[SCAN] ordered Mg0.5Cd0.5Te (P4/mmm) (remark: doubtful): refractive index at 193 nm = 1.520
[DFT-PBEsol] ordered Li2RhAl0.25Ga0.75 (P-43m) (remark: doubtful: two programs disagree under PBEsol): refractive index at 193 nm = 1.123
[DFT-PBEsol] ordered GeSe0.25Te0.25S0.5 (Pm): refractive index at 193 nm = 1.258, extinction coefficient at 193 nm = 2.400
[DFT-r2SCAN] zinc-blende HgTe, substitutional Sb on the Hg site, 6.25% Sb doping: refractive index at 193 nm = 1.515, extinction coefficient at 193 nm = 2.006
[DFT-PBEsol] SrAu3Ga (P4/nmm) (remark: doubtful: two programs disagree under PBEsol): refractive index at 193 nm = 1.268
[DFT-r2SCAN] GaLi2Rh (F-43m) (remark: doubtful: two programs disagree under PBEsol): refractive index at 193 nm = 1.053
[DFT-r2SCAN] InAg6Al (P4/mmm) (remark: doubtful: two programs disagree under PBEsol): refractive index at 193 nm = 1.093